Calculated properties

DFT (PBEsol) predicts that neutral antisite Se on the Pb sublattice in PbCdSeTe (R3m) (28-atom cell, from the pure elements) has a formation energy E_f of 1.75 eV.

r2SCAN meta-GGA predicts that a neutral missing Ta atom (site 2 of 2) in Ta3VN4 (P-6m2) (32-atom cell, from the pure elements) has a formation energy E_f of 3.94 eV.

r2SCAN meta-GGA gives neutral interstitial La in La6ZrO12 (R-3) (38-atom cell, from the pure elements) a formation energy E_f of -8.41 eV.

DFT-LDA gives a neutral missing Mg atom (next to 3 Ag, 1 Ga and 10 Mg) in Mg6Ag2Ga (P-3m1) (36-atom cell, from the pure elements) (remark: doubtful: it includes the strain energy of another functional's geometry) a formation energy E_f of 0.19 eV.

SOGGA11 predicts that neutral antisite Tl on the Ba sublattice in Ba2TlNbO6 (R-3) (30-atom cell, from the pure elements) (remark: doubtful: it includes the strain energy of another functional's geometry) has a formation energy E_f of 5.45 eV.

r²SCAN+SOC predicts that neutral interstitial B in Ca3Pt6B2Si (C2/m) (36-atom cell, from the pure elements) (remark: doubtful: it includes the strain energy of another functional's geometry) has a formation energy E_f of 2.19 eV.

HSE06 hybrid DFT gives neutral antisite Zn on the Zr sublattice in ScZrZn2 (P4/mmm) (32-atom cell, from the pure elements) (remark: doubtful: it includes the strain energy of another functional's geometry) a formation energy E_f of 0.50 eV.

PET-OMat-S (machine-learned potential) predicts that a neutral missing Se atom (next to 4 Mg) in BaMg2MnSe4 (P21/m) (32-atom cell, from the pure elements) has a formation energy E_f of 3.01 eV.

r2SCAN meta-GGA gives neutral antisite Ge on the Si sublattice in Hf4GeSi (I422) (24-atom cell, from the pure elements) a formation energy E_f of 0.17 eV.

DFT (PBEsol) predicts that neutral antisite Zn on the Sr sublattice (12-fold site) in SrCa3Zn (Cm) (30-atom cell, from the pure elements) has a formation energy E_f of 0.58 eV.

r²SCAN+rVV10+SOC predicts that a neutral In vacancy (next to 4 P) in In2Ga3P4As (Cm) (30-atom cell, from the pure elements) (remark: doubtful: it includes the strain energy of another functional's geometry) has a formation energy E_f of 4.42 eV.

DFT (PBEsol) gives neutral antisite Sb on the Ga sublattice (site 6 of 7) in Ga7As2Sb5 (Cm) (42-atom cell, from the pure elements) a formation energy E_f of 1.42 eV.

HSE06 hybrid DFT gives a neutral Al vacancy (next to 1 As and 3 Sb) in In2Al2AsSb3 (P3m1) (32-atom cell, from the pure elements) (remark: doubtful: it includes the strain energy of another functional's geometry) a formation energy E_f of 3.39 eV.

HSE06 hybrid DFT gives neutral antisite Ga on the vanadium sublattice (site 1 of 4) in V8GaC4 (P-1) (26-atom cell, from the pure elements) (remark: doubtful: it includes the strain energy of another functional's geometry) a formation energy E_f of 2.58 eV.

HSE06 hybrid DFT predicts that a neutral Cu vacancy (next to 10 Cu and 2 Ni) in Ni2Cu7 (P-31m) (27-atom cell, Ni-rich) (remark: doubtful: it includes the strain energy of another functional's geometry) has a formation energy E_f of 1.13 eV.

BEEF-vdW predicts that a neutral missing Ca atom in CaNi3Al2 (P6/mmm) (36-atom cell, from the pure elements) (remark: doubtful: it includes the strain energy of another functional's geometry) has a formation energy E_f of 2.15 eV.

mBEEF predicts that a neutral missing Cd atom (site 3 of 3) in Cd3HgZnS5 (P1) (30-atom cell, from the pure elements) (remark: doubtful: it includes the strain energy of another functional's geometry) has a formation energy E_f of 4.28 eV.

r2SCAN meta-GGA gives a neutral C interstitial in TaNi (P4/mmm) (32-atom cell, Ni-rich) a formation energy E_f of 0.16 eV.

r2SCAN meta-GGA predicts that a neutral missing Fe atom (8-fold site) in FeCoAl (P3m1) (36-atom cell, from the pure elements) has a formation energy E_f of 1.78 eV.

r2SCAN meta-GGA gives a neutral missing O atom (site 3 of 3) in Y2ZrO5 (C2/c) (32-atom cell, from the pure elements) a formation energy E_f of 7.12 eV.

TM gives a neutral missing Y atom in YNi4Sb2 (P42/mnm) (28-atom cell, from the pure elements) (remark: doubtful: it includes the strain energy of another functional's geometry) a formation energy E_f of 3.23 eV.

SevenNet-l3i5+D3(BJ) (machine-learned potential) gives a neutral missing O atom (site 2 of 4) in Zn2GeO4 (R-3) (42-atom cell, from the pure elements) a formation energy E_f of 4.05 eV.

PET-MAD-S 1.6 (machine-learned potential) gives a neutral missing In atom (site 2 of 3) in PdIn6 (P4/mmm) (28-atom cell, Pd-rich) a formation energy E_f of 0.12 eV.

PET-OMat-S (machine-learned potential) gives neutral antisite Sb on the As sublattice (site 2 of 2) in In6P2As3Sb (P-4m2) (24-atom cell, from the pure elements) a formation energy E_f of 0.43 eV.

DFT (PBEsol) predicts that a neutral La interstitial in LaTa4O12 (Im-3m) (34-atom cell, from the pure elements) has a formation energy E_f of -9.81 eV.

DFT (PBEsol) predicts that a neutral As interstitial in Pb2AsI (R3m) (28-atom cell, from the pure elements) has a formation energy E_f of 1.16 eV.

MACE-MPA-0+D3(BJ) (machine-learned potential) predicts that neutral antisite Zn on the Mg sublattice (site 2 of 2) in Mg3Cd2ZnTe6 (P-4m2) (48-atom cell, from the pure elements) has a formation energy E_f of 0.86 eV.

PET-OMAD-S (machine-learned potential) predicts that a neutral missing Pt atom (4-fold site) in Sr2Pt3AuGe4 (P-4m2) (30-atom cell, from the pure elements) has a formation energy E_f of 1.13 eV.

MACE-MPA-0 (machine-learned potential) predicts that neutral antisite Ge on the Ti sublattice (next to 4 Ge and 1 Si) in Ti2V2GeSi (P4mm) (24-atom cell, from the pure elements) has a formation energy E_f of 3.11 eV.

SevenNet-l3i5 (machine-learned potential) predicts that a neutral S vacancy (site 4 of 5) in a sheet of Mo3S5Te (27-atom cell, from the pure elements) has a formation energy E_f of 2.26 eV.

MACE-MPA-0 (machine-learned potential) predicts that a neutral C interstitial in RuPt12Pd3 (P4/mmm) (32-atom cell, from the pure elements) has a formation energy E_f of 1.37 eV.

DFT (PBEsol) predicts that neutral antisite Si on the Ge sublattice (next to 3 Ge, 2 Si, 2 Ti and 3 V) in Ti3VGe4Si4 (C2) (36-atom cell, from the pure elements) has a formation energy E_f of -0.28 eV.